First-principles data

DFT-r2SCAN gives cubic TiZrBa2O6 [Fm-3m, no. 225] a structural energy difference relative to the P4/mmm form of -12.36 meV atom⁻¹. PET-OMat-S (machine-learned potential) predicts that orthorhombic ordered GaP0.75As0.25 [Amm2, no. 38] has a frequency of the lowest Γ-point optical mode (negative values denote imaginary frequencies) of 64.07 cm⁻¹. DFT-r2SCAN predicts that a nanosheet of gallium selenide (-1.2% biaxial strain in its plane) has an E_vac − E_CBM of 3.36 eV. DFT-PBEsol gives tetragonal Ru2Ta3 [P4/mmm, no. 123] (at 3 GPa) a lattice constant a of 3.173 Å, a lattice constant c of 15.62 Å, a crystallographic density D_x of 15.73 g cm⁻³, a mean NN distance of 2.726 Å, a shortest Ta–neighbor distance in the first coordination shell of 2.705 Å and a largest Ta–ligand distance in the first coordination shell of 3.273 Å. PET-OMat-S (machine-learned potential) predicts that Hf4TiSi5 [Immm] has a frequency of the lowest Γ-point optical mode (negative values denote imaginary frequencies) of 17.48 cm⁻¹. DFT-PBE predicts that rutile titanium dioxide [P42/mnm, no. 136] has a hole effective mass (harmonic mean over directions) of 3.005 m0. When TiO2 (anatase, I41/amd) is measured, the hole mass is 0.8 m_e. MACE-MPA-0 (machine-learned potential) predicts that hexagonal Al3InC3 [P-6m2, no. 187] (-1.5% uniaxial strain along [1-100]) has an average volume per atom of 13.6 Å3/atom. rev-vdW-DF2 gives hexagonal NbWSe4 [P-6m2, no. 187] a crystallographic density D_x of 7.724 g cm⁻³, a mean NN distance of 2.576 Å, a lattice constant a of 3.373 Å, a lattice constant c of 12.93 Å and a Nb-site bond length averaged over the 6 nearest neighbours of 2.592 Å.